NbPt₂(110) (Immm, #71), 4.6 Å film by r²SCAN => surface energy 1.86 J m⁻²
Pd3AuBi2Sb6 (R-3) by r²SCAN => volume 24.3 A^3/atom
As₂HfNi₂(11-20) (P-3m1, #164), 5.9 Å film by PBEsol => WF 4.62 eV
As₂Ga₅P₃(010) (Cm, #8), 5.9 Å film by MACE-MPA-0 (machine-learned potential) => surface energy 0.67 J m⁻²
IrNi2 (I4/mmm), (001) surface, 5.1 Å film by HSE06 (remark: doubtful) => DOS within ~0.2 eV of EF 1.248 states/eV per atom
Sc2S3, sheet by HSEsol => calculated max. energy gap near EF 2.943 eV, calculated HOMO-LUMO energy gap ΔEHL 2.943 eV
NPdTi₂ (P6₃/mmc, #194) by SG4 (remark: doubtful: it includes the strain energy of another functional's geometry) => formation energy -1.22 eV per atom
AuNiPdTi, (100) slab, about 8 Å thick, with Cu for the outermost Au by r²SCAN => net magnetization 0.15 Bohr magnetons per atom